SbAsO4 (space group P2_1/m) was studied in r2SCAN+D4, where its shear modulus equals 22 GPa and its Young modulus equals 54 GPa.